{"formula": "tetragonal Cu2ZnAsS4", "sg": "I-42m, tetragonal", "xc": "LDA", "density of states within about 0.4 eV of the Fermi level [states/eV per atom]": 0.329}